GaSe (P-6m2), two-dimensional structure, 1-layer slab by r²SCAN+rVV10 (remark: doubtful: it includes the strain energy of another functional's geometry) -> ΔH$_{f}$ -0.62 eV/atom
BiSbSeTe$_{2}$ (R3m), two-dimensional structure, 1-layer slab by DFT (LDA) (remark: doubtful: it includes the strain energy of another functional's geometry) -> ΔH$_{f}$ -0.15 eV/atom
Mg$_{2}$Cd$_{2}$CaZnO$_{6}$ (Cm) by SevenNet-0 (machine-learned potential) -> ΔH$_{f}$ -1.92 eV/atom
Rb$_{8}$SnGeS$_{8}$ (F-43m) by DFT-PBEsol -> ΔH$_{f}$ -0.97 eV/atom
Cd2Hg2SeTe3 (P3m1) by PET-OMat-S (machine-learned potential) -> ΔH$_{f}$ -0.31 eV/atom
alpha-PbO2-type SnO$_{2}$ by DFT-r2SCAN -> ΔH$_{f}$ -1.85 eV/atom; vs experiment: SnO2 (tetragonal, P42/mnm): formation enthalpy -580.7 kJ/mol (298 K)
Hg$_{2}$PI (R3m) by vdW-DF-cx -> ΔH$_{f}$ -0.21 eV/atom
4H-SiC by optB88-vdW (remark: doubtful: it includes the strain energy of another functional's geometry) -> ΔH$_{f}$ -0.29 eV/atom; vs experiment: formation enthalpy -66.6 kJ/mol (4H)
Mg$_{3}$NP (Pnma) by DFT (LDA) (remark: doubtful: it includes the strain energy of another functional's geometry) -> ΔH$_{f}$ -0.98 eV/atom
YScAl$_{2}$N$_{4}$ (R-3m) by DFT-PBEsol -> ΔH$_{f}$ -1.52 eV/atom
SnPtSe$_{4}$ (P2/m), two-dimensional structure, 1-layer slab by PBE+D3(BJ) -> ΔH$_{f}$ -0.26 eV/atom
Rb$_{2}$AgSb (Cmcm) by DFT (LDA) (remark: doubtful: it includes the strain energy of another functional's geometry) -> ΔH$_{f}$ -0.38 eV/atom
GeSi$_{3}$C$_{3}$Sn (P3m1) by DFT-PBE -> ΔH$_{f}$ 0.47 eV/atom
Li$_{4}$AgAuF$_{10}$ (Amm2) by r²SCAN+SOC (remark: doubtful: it includes the strain energy of another functional's geometry) -> ΔH$_{f}$ -2.12 eV/atom
EuZn$_{2}$PAs (P3m1) by DFT-PBEsol -> ΔH$_{f}$ -0.72 eV/atom
TiSnS$_{4}$ (C2/m) by PET-MAD-S 1.6 (machine-learned potential) (remark: doubtful: it includes the strain energy of another functional's geometry) -> ΔH$_{f}$ -0.98 eV/atom
RuFe2Co2Ni (I4mm) by DFT-r2SCAN (remark: doubtful: it includes the strain energy of another functional's geometry) -> ΔH$_{f}$ 0.07 eV/atom
Ga$_{2}$AlSbAs$_{2}$ (Imm2) by DFT-PBE (remark: doubtful: it includes the strain energy of another functional's geometry) -> ΔH$_{f}$ -0.28 eV/atom
TiBiRu$_{2}$O$_{6}$ (R3) by revPBE (remark: doubtful: it includes the strain energy of another functional's geometry) -> ΔH$_{f}$ -1.20 eV/atom
HfTaSi (Amm2) by DFT-PBE -> ΔH$_{f}$ -0.32 eV/atom
Ta$_{3}$Nb$_{3}$Fe$_{7}$ (R3m) by optB86b-vdW (remark: doubtful: it includes the strain energy of another functional's geometry) -> ΔH$_{f}$ -0.18 eV/atom
Li$_{4}$SrCaNb$_{4}$O$_{14}$ (Amm2) by RPBE (remark: doubtful: it includes the strain energy of another functional's geometry) -> ΔH$_{f}$ -2.52 eV/atom
CdO (Fm-3m) by DFT (LDA) (remark: doubtful: it includes the strain energy of another functional's geometry) -> ΔH$_{f}$ -1.28 eV/atom; vs experiment: formation enthalpy -258.2 kJ/mol, or -1.338 eV/atom (monteponite)
HfSSe (C2/m) by PBE+D3(BJ) -> ΔH$_{f}$ -1.51 eV/atom
AgMgZn (Cmcm) by DFT-r2SCAN -> ΔH$_{f}$ 0.02 eV/atom
HfZr$_{2}$Ni$_{3}$Al$_{3}$ (Amm2) by SevenNet-l3i5 (machine-learned potential) -> ΔH$_{f}$ -0.67 eV/atom
ordered InP$_{0.5}$Sb$_{0.5}$ (Pmn2$_{1}$) by PBE+D2 (remark: doubtful: it includes the strain energy of another functional's geometry) -> ΔH$_{f}$ 0.13 eV/atom
PbSiS3 (R3c, no. 161) by PET-OMAD-S (machine-learned potential) -> ΔH$_{f}$ -0.45 eV/atom
WCr2P3 (P-6m2) by DFT-PBE (remark: doubtful: it includes the strain energy of another functional's geometry) -> ΔH$_{f}$ -0.46 eV/atom
Sc$_{2}$TiSiO$_{7}$ (Cm) by DFT-PBEsol -> ΔH$_{f}$ -3.29 eV/atom
BaSrHfTiO6 (Pmmm) by LAK (remark: doubtful: it includes the strain energy of another functional's geometry) -> ΔH$_{f}$ -3.60 eV/atom
TiAl$_{2}$ (Cmmm) by revPBE (remark: doubtful: it includes the strain energy of another functional's geometry) -> ΔH$_{f}$ -0.43 eV/atom